DFT results

| crystal | case | method | remark | dissociation energy at 0 K [eV] |
|---|---|---|---|---|
| gas-phase dissociation SiCl2(SMe)⁺ → SiCl2⁺ + SMe | - | ωB97M-V//ωB97X-D3(BJ) | not checked against measurements | 4.38 |
| gas-phase dissociation BuPO3H2⁺ (rearranged) → CH3CH2CH2CH2P(O)OH⁺ + OH | parent molecule: butylphosphonic acid | ωB97M-V//ωB97X-D3(BJ) | not checked against measurements | 3.60 |
| gas-phase dissociation AlH2(NMe2)⁺ → AlH(NMe2) + H⁺ | - | ωB97M-V//ωB97X-D3(BJ) | not checked against measurements | 9.08 |
| AlH⁺ + SiH3 dissociation channel of isolated AlH(SiH3)⁺ | - | ωB97M-V//ωB97X-D3(BJ) | not checked against measurements | 3.11 |
| gas-phase dissociation InMe2(NHMe)⁺ → InMe2⁺ + NHMe | - | ωB97M-V//ωB97X-D3(BJ) | not checked against measurements | 1.39 |
| gas-phase dissociation NEtMe⁺ (rearranged) → CH3NCHCH3 + H⁺ | parent molecule: ethylmethylaminyl radical | ωB97M-V//ωB97X-D3(BJ) | not checked against measurements | 9.52 |
| the gas-phase dissociation MoCl(NH2)⁺ → MoCl + NH2⁺ | - | ωB97M-V//ωB97X-D3(BJ) | not checked against measurements | 6.80 |
| gas-phase dissociation InH2(NEtMe)⁻ → InH(NEtMe)⁻ + H | - | ωB97M-V//ωB97X-D3(BJ) | not checked against measurements | 1.87 |
| gas-phase dissociation W(NtBu)2⁺ → W(NtBu)⁺ + NtBu | - | ωB97M-V//ωB97X-D3(BJ) | not checked against measurements | 5.22 |
| gas-phase dissociation GeMe2Br⁺ → GeMeBr + CH3⁺ | - | ωB97M-V//ωB97X-D3(BJ) | not checked against measurements | 4.57 |
| gas-phase dissociation GeH2(OMe)2⁺ → GeH2(OMe) + OCH3⁺ (rearranged) | - | ωB97M-V//ωB97X-D3(BJ) | not checked against measurements | 1.52 |
| NbFCl3⁻ + F dissociation channel of isolated NbF2Cl3⁻ | - | ωB97M-V//ωB97X-D3(BJ) | not checked against measurements | 5.46 |
| gas-phase dissociation Ti(iPr)Cl3⁻ → Ti(iPr)Cl2 + Cl⁻ | - | ωB97M-V//ωB97X-D3(BJ) | not checked against measurements | 2.92 |
| gas-phase dissociation SiHMeCl2⁺ → SiHMeCl⁺ + Cl | - | ωB97M-V//ωB97X-D3(BJ) | not checked against measurements | 1.46 |
| gas-phase dissociation CF3CH=CHF⁺ → CF3CCHF⁺ (rearranged) + H | parent molecule: (E)-1,3,3,3-tetrafluoropropene | ωB97M-V//ωB97X-D3(BJ) | not checked against measurements | 1.98 |
| the gas-phase dissociation RhCp(CO)(PF3)⁺ → Rh(CO)(PF3)⁺ + Cp | - | ωB97M-V//ωB97X-D3(BJ) | not checked against measurements | 4.00 |
| gas-phase dissociation c-C5F8⁺ → C5F7 (SMILES F[C]1C(F)=C(F)C(F)(F)C1(F)F) + F⁺ | parent molecule: octafluorocyclopentene | ωB97M-V//ωB97X-D3(BJ) | not checked against measurements | 11.04 |
| gas-phase dissociation Mg(NHMe)2⁻ → Mg(NHMe) + NHMe⁻ | - | ωB97M-V//ωB97X-D3(BJ) | not checked against measurements | 3.00 |
| gas-phase dissociation MoO2Cl2(OMe2)⁻ (in loosely held pieces) → MoOCl2(OMe2) + O⁻ | - | ωB97M-V//ωB97X-D3(BJ) | not checked against measurements | 6.43 |
| FeBr⁺ + CO dissociation channel of isolated FeBr(CO)⁺ | - | ωB97M-V//ωB97X-D3(BJ) | not checked against measurements | 1.29 |
| dissociation of ReOCl2⁻ into ReOCl and Cl⁻ in the gas phase | - | ωB97M-V//ωB97X-D3(BJ) | not checked against measurements | 2.69 |
| formation of the F⁺ fragment ion from gaseous FeF2(CO)4⁺ by neutral loss of FeF(CO)4 | - | ωB97M-V//ωB97X-D3(BJ) | not checked against measurements; the double hybrid and the other functionals disagree; a ground state's spin is unsure | 12.59 |
| Ir(PF3)3⁺ + PF3 dissociation channel of isolated Ir(PF3)4⁺ | - | ωB97M-V//ωB97X-D3(BJ) | not checked against measurements | 2.20 |
| gas-phase dissociation Rh(MeCp)⁻ → Rh + MeCp⁻ | - | ωB97M-V//ωB97X-D3(BJ) | not checked against measurements; a ground state's spin is unsure; an atom's spin-orbit lowering may be too small | 2.09 |